Simulation summary

[PBEsol ΔSCF on r2SCAN+rVV10 geometries] hydroxylated α-Al2O3(0001) termination with 15.3 μ-OH/nm², C atom (in C2H6AlO; bonded to 3 H and Al) of the adsorbed product of the step O-AlMe2* + H2O2 → O-AlMe(OMe)* + H2O (earlier: AlMe3 monomer binds at O-H and loses Me as CH4), coverage 0.73 × 10¹⁴ cm⁻² (remark: its lab check passed, but had no case like this; the product may have lower forms): C 1s core-level binding energy (CLBE, from the surface's pre-adsorption vacuum level, aligned to one measured peak) = 287.87 eV
[HSE06 ΔSCF on r2SCAN+rVV10 geometries] hydroxylated (0001) surface of wurtzite ZnO with 5.6 bridging OH groups per nm², C atom (in C3H9Si; bonded to 3 H and Si; one of 3 alike) of reacted SiHMe3 (split into C3H9Si (on O) and H (on Zn)), coverage 0.92 × 10¹⁴ cm⁻² (remark: its lab check passed, but had no case like this; the slab has an unscreened polarization field; the slab's own field lowers the top's lines by roughly 0.2 eV against the substrate's; other products may be lower): C 1s core-level binding energy (CLBE, from the surface's pre-adsorption vacuum level, aligned to one measured peak) = 287.22 eV
[HSE06 ΔSCF on r2SCAN+rVV10 geometries] (101) surface of α-cristobalite SiO2 with OCH3 at a coverage of 4.9 nm⁻², C atom (in C3H9Si; bonded to 3 H and Si; one of 3 alike) of reacted SiMe3(NMe2) (split into C3H9Si (on O) and C3H9N (with CH3 from the slab, with no bond to the surface)), coverage 0.61 × 10¹⁴ cm⁻² (remark: its lab check passed, but had no case like this; other products may be lower): C 1s core-level binding energy (CLBE, from the surface's pre-adsorption vacuum level, aligned to one measured peak) = 288.70 eV
[r2SCAN ΔSCF on r2SCAN+rVV10 geometries] Ru(0001) slab with an ordered (2×2) overlayer of O adatoms in threefold hcp positions (¼ monolayer), C atom (bonded to 2 H and 2 C) of intact adsorbed CpH, coverage 0.99 × 10¹⁴ cm⁻² (remark: its lab check passed, but had no case like this; a bond of the surface opens): binding energy of the C 1s photoemission line (zero at the Fermi level, calibrated using one measured line) = 284.27 eV
[PBEsol ΔSCF on r2SCAN+rVV10 geometries] bare Cu2O(111) surface, C atom (in C5HF6O2; bonded to H and 2 C) of reacted hexafluoroacetylacetone (enol) (split into C5HF6O2 (on Cu) and H (on O)), coverage 0.81 × 10¹⁴ cm⁻² (remark: its lab check passed, but had no case like this; another termination may be more stable; the surface is metastable, as it has a lower form; includes a rearrangement of the slab; other products may be lower; less sure, as electrons probably drifted into a level that the hole pulls down): C 1s core-level binding energy (CLBE, from the surface's pre-adsorption vacuum level, aligned to one measured peak) = 289.75 eV
[PBEsol ΔSCF on r2SCAN+rVV10 geometries] bare monoclinic HfO2(001), C atom (in C4H10AlO; bonded to 3 H and Al) of reacted AlMe2(OiPr) (split into C4H10AlO (on Hf and O) and CH3 (on Hf)), coverage 0.95 per nm² (remark: its lab check passed, but had no case like this; the surface is metastable, as it has a lower form; other products may be lower): C 1s core-level binding energy (CLBE, from the surface's pre-adsorption vacuum level, aligned to one measured peak) = 289.10 eV
[r2SCAN ΔSCF on r2SCAN+rVV10 geometries] clean (100) surface of germanium with p(2×2) ordering of buckled dimers, C atom (in C2H6Al; bonded to 3 H and Al; one of 2 alike) of the adsorbed product of the step AlMe3 → AlMe2* + Me*, coverage 0.78 × 10¹⁴ cm⁻² (remark: its lab check passed, but had no case like this; the product may have lower forms): C 1s core-level binding energy (CLBE, from the surface's pre-adsorption vacuum level, aligned to one measured peak) = 287.75 eV
[PBEsol ΔSCF on r2SCAN+rVV10 geometries] bare Mo(110), C atom (bonded to 2 H and 2 C; C-C 1.53 to 1.54 Å) of intact adsorbed BuPO3H2, coverage 0.65 per nm² (remark: its lab check passed, but had no case like this): binding energy of the C 1s photoemission line (zero at the Fermi level, calibrated using one measured line) = 285.77 eV
[RPBE ΔSCF on r2SCAN+rVV10 geometries] pristine rhodium (111) substrate, C atom (in CH2; bonded to 2 H, and to 3 Rh of the surface) of the adsorbed product of the step Me* → CH2* + H* (earlier: Me is adsorbed alone), coverage 1.01 × 10¹⁴ cm⁻² (remark: the product may have lower forms): binding energy of the C 1s photoemission line (zero at the Fermi level, calibrated using one measured line) = 283.72 eV
[PBEsol ΔSCF on r2SCAN+rVV10 geometries] bare GaAs(110) surface, C atom (bonded to H and 2 C, and to Ga of the surface) of intact adsorbed Pt(MeCp)Me3, coverage 0.74 × 10¹⁴ cm⁻² (remark: its lab check passed, but had no case like this; partly dissociated, with a bond stretched by over 18%): C 1s core-level binding energy (CLBE, from the surface's pre-adsorption vacuum level, aligned to one measured peak) = 289.03 eV
[RPBE ΔSCF on r2SCAN+rVV10 geometries] pristine tungsten (110) substrate, C atom (bonded to H and 2 C, and to 2 W of the surface) of intact adsorbed tricarbonyl(1,3-cyclohexadiene)ruthenium, coverage 0.88 × 10¹⁴ cm⁻² (remark: its lab check passed, but had no case like this; partly dissociated, with a bond stretched by over 18%): binding energy of the C 1s photoemission line (zero at the Fermi level, calibrated using one measured line) = 284.48 eV
[HSE06 ΔSCF on r2SCAN+rVV10 geometries] clean (-111)-oriented monoclinic ZrO2 surface, C atom (bonded to 2 F and 2 C; one of 4 alike) of intact adsorbed octafluorocyclobutane, coverage 0.75 × 10¹⁴ cm⁻² (remark: its lab check passed, but had no case like this): C 1s core-level binding energy (CLBE, from the surface's pre-adsorption vacuum level, aligned to one measured peak) = 296.97 eV
[r2SCAN ΔSCF on r2SCAN+rVV10 geometries] (0001)-oriented β-Si3N4 with surface concentrations of 6.0 × 10¹⁴ NH2/cm² and 6.0 × 10¹⁴ NH/cm², C atom (in a molecule with no bond to the surface; bonded to 2 H and 2 C) of intact adsorbed (3-aminopropyl)triethoxysilane, coverage 0.67 × 10¹⁴ cm⁻² (remark: its lab check passed, but had no case like this): C 1s core-level binding energy (CLBE, from the surface's pre-adsorption vacuum level, aligned to one measured peak) = 289.34 eV
[RPBE ΔSCF on r2SCAN+rVV10 geometries] bare Cu(111), C atom (in C5O5W; bonded to O and W, and to Cu of the surface; one of 2 alike) of the adsorbed product of the step W(CO)6 → W(CO)5* + CO*, coverage 1.14 per nm² (remark: its lab check passed, but had no case like this; the product may have lower forms): binding energy of the C 1s photoemission line (zero at the Fermi level, calibrated using one measured line) = 285.82 eV
[PBEsol ΔSCF on r2SCAN+rVV10 geometries] TiO2(001) (anatase, hydroxylated, terminal OH at 4.7 nm⁻²), C atom (bonded to H and 2 C) of intact adsorbed acetylacetone (enol), coverage 0.78 × 10¹⁴ cm⁻² (remark: the real surface's full reconstruction is left out): C 1s core-level binding energy (CLBE, from the surface's pre-adsorption vacuum level, aligned to one measured peak) = 290.35 eV
[r2SCAN ΔSCF on r2SCAN+rVV10 geometries] clean hexagonal La2O3(0001), C atom (in C4F3; bonded to 2 C and F) of reacted hexafluorobutadiene (split into 3 × F (on La) and C4F3 (on La and O)), coverage 0.83 × 10¹⁴ cm⁻² (remark: its lab check passed, but had no case like this; other products may be lower; a little less sure, as it converged slowly): C 1s core-level binding energy (CLBE, from the surface's pre-adsorption vacuum level, aligned to one measured peak) = 292.30 eV
[PBEsol ΔSCF on r2SCAN+rVV10 geometries] bare MgO(100) surface, C atom (in a molecule with no bond to the surface; bonded to 3 H and C; one of 2 alike) of intact adsorbed Ru(EtCp)2, coverage 0.71 × 10¹⁴ cm⁻² (remark: its lab check passed, but had no case like this): C 1s core-level binding energy (CLBE, from the surface's pre-adsorption vacuum level, aligned to one measured peak) = 289.45 eV
[PBEsol ΔSCF on r2SCAN+rVV10 geometries] pristine aluminum (111) substrate, C atom (in C2H5; bonded to 2 H and C, and to Al of the surface) of reacted GaEt3 (split into C4H10Ga (on Al) and C2H5 (on Al)), coverage 0.91 × 10¹⁴ cm⁻² (remark: its lab check passed, but had no case like this; other products may be lower): binding energy of the C 1s photoemission line (zero at the Fermi level, calibrated using one measured line) = 283.31 eV
[r2SCAN ΔSCF on r2SCAN+rVV10 geometries] (111)-oriented CoSi2 with a bare surface ending in the atomic planes Si, Co, Si, C atom (bonded to 3 H and C; one of 3 alike) of intact adsorbed tBuOH, coverage 0.91 × 10¹⁴ cm⁻² (remark: its lab check passed, but had no case like this; the hole is probably overscreened in this small cell): binding energy of the C 1s photoemission line (zero at the Fermi level, calibrated using one measured line) = 285.11 eV
[HSE06 ΔSCF on r2SCAN+rVV10 geometries] bare GaN(10-10) surface, C atom (bonded to O and 2 C) of intact adsorbed acetylacetone (enol), coverage 1.01 × 10¹⁴ cm⁻² (remark: its lab check passed, but had no case like this; at best metastable, as a reacted form is lower; less sure, as electrons probably drifted into a level that the hole pulls down): C 1s core-level binding energy (CLBE, from the surface's pre-adsorption vacuum level, aligned to one measured peak) = 292.12 eV
[r2SCAN ΔSCF on r2SCAN+rVV10 geometries] bare, distorted (100) surface of cubic TaN, C atom (bonded to 3 H and C; one of 8 alike) of intact adsorbed Ti(OiPr)4, coverage 0.65 × 10¹⁴ cm⁻² (remark: its lab check passed, but had no case like this; the thin slab distorts; the surface is metastable, as it has a lower form; the slab is probably too thin, so it may be 0.4 eV off; the hole is probably overscreened in this small cell): binding energy of the C 1s photoemission line (zero at the Fermi level, calibrated using one measured line) = 285.81 eV
[PBEsol ΔSCF on r2SCAN+rVV10 geometries] NH2/H-terminated Si(100)-(2×1) (one of each per dimer, all NH2 on the same side of the dimer row), C atom (in C5H2F6O2; bonded to H and 2 C) of reacted hexafluoroacetylacetone (enol) (inserted into a surface Si-Si bond), coverage 0.85 × 10¹⁴ cm⁻² (remark: its lab check passed, but had no case like this; other products may be lower): C 1s core-level binding energy (CLBE, from the surface's pre-adsorption vacuum level, aligned to one measured peak) = 289.13 eV
[RPBE ΔSCF on r2SCAN+rVV10 geometries] bare Ta(110), C atom (in C2H6Ga; bonded to 3 H and Ga) of the adsorbed product of the step GaMe3 → GaMe2* + Me*, coverage 0.81 per nm² (remark: its lab check passed, but had no case like this; the product may have lower forms): binding energy of the C 1s photoemission line (zero at the Fermi level, calibrated using one measured line) = 283.65 eV
[PBEsol ΔSCF on r2SCAN+rVV10 geometries] p(2×2)-O/Ir(111) (0.25 ML, fcc hollow), C atom (in C3H9AlN; bonded to 3 H and N; one of 3 alike) of reacted AlH3(NMe3) (split into C3H11AlN (on Ir and O) and H (on Ir)), coverage 0.98 × 10¹⁴ cm⁻² (remark: its lab check passed, but had no case like this; other products may be lower; the hole is probably overscreened in this small cell): binding energy of the C 1s photoemission line (zero at the Fermi level, calibrated using one measured line) = 286.87 eV